Within GW (G0W0@PBE), rock-salt SrSe (space group Fm-3m) is found to have a calculated smallest direct gap of 4.140 eV. In the lab, SrSe (Fm-3m) shows a smallest direct gap of 4.47 eV (NaCl type, single crystal, 2 K, direct gap at X point).
Within revTPSS, CoCu (space group P63/mmc) is found to have a density of states within about 0.2 eV of the Fermi level of 0.723 states/eV per atom, a mean Fermi velocity of 4.062 10⁵ m/s, a spin polarisation near the Fermi level of -55.81 % and a largest spin moment on one atom of 1.602 μB.
Within DFT (PBE), LaSm (space group R-3m) is found to have a density of states within about 0.2 eV of the Fermi level of 4.422 states/eV per atom, a mean Fermi velocity of 1.058 10⁵ m/s, a spin polarisation near the Fermi level of 64.86 % and a largest spin moment on one atom of 5.633 μB.
Cs2HgSe (space group P4/mmm) (P4/mmm ordered phase, 67% dissimilar pairs) was studied in DFT (PBE) (remark: doubtful: it includes the strain energy of another functional's geometry), where its energy relative to the Fm-3m order equals 105.7 meV/atom.
Within DFT (PBEsol), Ti2PtAu (space group P4/mmm) is found to have a density of 12.93 g/cm³, a mean distance to the nearest neighbour of 2.769 Å, a lattice constant a of 2.831 Å, a lattice constant c of 7.816 Å and a mean distance from the Au site to its 14 nearest neighbours of 2.993 Å.
HfZr3O8 (space group Pmm2) (+1.5% biaxial strain in the (010) plane) was studied in DFT (PBE), where its calculated smallest direct gap equals 4.186 eV.
Within revTPSS, AlNbO4 (space group P-4m2) (remark: doubtful) is found to have a hole mass (harmonic mean over directions) of 1.029 m_e.
spinel ZnIn2O4 (space group Fd-3m) (+1% uniaxial strain along [111]) was studied in DFT-LDA (remark: doubtful), where its hole mass (harmonic mean over directions) equals 1.603 m_e.
V3MoO6 (space group R3) was studied in DFT (PBEsol), where its largest spin moment on one atom equals 1.224 μB.
Within DFT (PBEsol), TiMo2Ni9 (space group R3m) (uniaxial [0001] strain of +1%) is found to have a mean transverse strain of -0.237 %.
Within BLYP+SOC, SnIn2 (space group Fm-3m) is found to have a volume of 35.2 Å³/atom.
Ba2ZrPbO6 (space group Fm-3m) (+1.5% biaxial strain in the (111) plane) was studied in DFT (PBEsol), where its energy relative to the unstrained cell equals 4.969 meV/atom and its mean in-plane stress, positive in tension equals 3.708 GPa.
Within DFT (PBE), alpha-Si3N4 (-0.5% (0001) biaxial strain) is found to have a strain normal to the (0001) plane of 0.302 %.
Within GW (G0W0@PBE), ordered Hf0.25Zr0.75Se2 (space group P-4m2) is found to have a calculated band gap of 0.85 eV.
Within DFT (PBE), LuGaO3 (space group P63/mmc) (shear strain of +0.75% between the [0001] and [11-20] directions) is found to have a mean electron mass of 0.31 m_e.
Within DFT (PBE), SrNi2P2 (space group Immm) is found to have a largest spin moment on one atom of 0.000 μB.
Within PET-OMAD-S (machine-learned potential), rock-salt CsCl (space group Fm-3m) (uniaxial [110] strain of -2%) is found to have an energy relative to the unstrained cell of 0.694 meV/atom and a uniaxial stress, positive in tension of -0.257 GPa.
Within r2SCAN meta-GGA, ordered Hf0.5Ti0.5C (space group C2/m) (+1.2% (100) biaxial strain) is found to have a lattice constant a of 10.48 Å, a lattice constant b of 3.222 Å, a lattice constant c of 5.570 Å, a density of 8.982 g/cm³, a mean distance to the nearest neighbour of 2.224 Å and a shortest distance from C to its first shell of neighbours of 2.198 Å.
SiC (space group R-3m) (uniaxial [11-20] strain of +1.6%) was studied in HSE06@PBE, where its calculated smallest direct gap equals 2.683 eV. When unstrained SiC (cubic, F-43m) is measured, the smallest direct gap is 6.0 eV (300 K).
Within mBJ, MgZnGe2O6 (space group R3) (+1% biaxial strain in the (0001) plane) is found to have a calculated band gap of 4.71 eV.
NaCl-type SnSe was studied in DFT (PBEsol) (remark: doubtful), where its Poisson's ratio (Hill average) equals 0.258. In the lab, SnSe (α, Pnma) shows a Poisson's ratio of 0.22.
Within r2SCAN meta-GGA, ordered Mg0.5Zn0.5O (space group P3m1) (-2% (10-10) biaxial strain) is found to have a volume of 9.3 Å³/atom.
ordered Hf0.75Ti0.25C (space group Pmmm) was studied in DFT (PBEsol), where its volume equals 11.7 Å³/atom.
BaPbZr2O6 (space group Amm2) was studied in BLYP, where its volume equals 15.6 Å³/atom.
Within LAK, MgGe2TeO6 (space group Fm-3m) (remark: doubtful) is found to have a hole mass (harmonic mean over directions) of 1.353 m_e.
Ge2Sb2SeSTe3 (space group Cm) was studied in DFT (PBEsol) (remark: doubtful: the gap is so narrow that the bands may be crossed or inverted), where its calculated smallest direct gap equals 0.210 eV.
ScTaS2Te2 (space group P3m1) was studied in LDA (VWN), where its density of states within about 0.2 eV of the Fermi level equals 0.674 states/eV per atom.
MgGa2As2 (space group Cmmm) (on the lattice of CdGa2As2) was studied in DFT-LDA (remark: doubtful), where its density of states within about 0.2 eV of the Fermi level equals 0.375 states/eV per atom.
WCS (space group C2/m) was studied in r2SCAN meta-GGA, where its lattice constant a equals 8.325 Å, its lattice constant b equals 3.094 Å, its lattice constant c equals 6.536 Å, its density equals 10.62 g/cm³, its mean distance to the nearest neighbour equals 2.070 Å and its β of the conventional cell equals 122.1 °.
ordered W0.5Mo0.5SSe (space group P3m1) (uniaxial [11-20] strain of +1%) was studied in PBE+D3(BJ) (remark: doubtful), where its mean electron mass equals 0.53 m_e.
Ag6InSn (space group Pmm2) (+1.5% biaxial strain in the (100) plane) was studied in r2SCAN meta-GGA, where its longest distance from Ag to its first shell of neighbours equals 3.121 Å.
Within r2SCAN meta-GGA, δ-NbN is found to have a density of states within about 0.2 eV of the Fermi level of 0.448 states/eV per atom.